Formula & Symmetry & System & Method & Remark & Surface energy [J/m²] \\
\hline
(100) SiSe$_{2}$ surface & I$\bar{4}$2d, No. 122 & - & r2SCAN+rVV10 & - & 0.8 \\
MgMnB24C4 & Imm2 & (001) surface & r²SCAN & may be polar & 2.5 \\
(010) KMoSbO$_{5}$ surface & P2$_{1}$/c, No. 14 & - & r2SCAN+rVV10 & - & 0.5 \\
YRe2AlC & Cmcm & (110) surface & r²SCAN & - & 2.0 \\
(11$\bar{1}$) K$_{3}$LiCuSiAs$_{3}$ surface & P2$_{1}$/m, No. 11 & - & r2SCAN+rVV10 & - & 0.5 \\
(11$\bar{2}$1) NbMo$_{2}$Tc$_{3}$ surface & P$\bar{3}$m1, No. 164 & - & r2SCAN+rVV10 & - & 3.3 \\
MgNiO2 & P4/mmm & (110) surface & r2SCAN+U & - & 1.1 \\
Li2CuIn2AlTe6 & I-42d & (105) surface & r²SCAN & - & 0.4 \\
(112) GeSi$_{3}$C$_{4}$ surface & I$\bar{4}$2m, No. 121 & - & r²SCAN & may be polar & 3.4 \\
CdSbAs & Pna21 & (110) surface & r²SCAN & - & 0.4 \\
(02$\bar{2}$1) AgBiTi$_{2}$O$_{6}$ surface & R3, No. 146 & - & r2SCAN+rVV10 & - & 1.1 \\
(100) SnSi$_{2}$N$_{2}$ surface & Cmc2$_{1}$, No. 36 & - & r²SCAN & - & 1.6 \\